{"formula": "Li2ZnMo2O8", "sg": "R3, no. 146", "xc": "r2SCAN+U", "ΔE vs. competing phases [meV atom⁻¹]": 43}